Calculated properties

SrCa3Te2S2 [Cmmm]
functional: WC
calculated lowest direct band-gap energy E_dir: 1.770 eV

CdHgZn2Te4 [I-4]
functional: PET-OMAD-S (machine-learned potential)
ΔEf: -0.33 eV atom⁻¹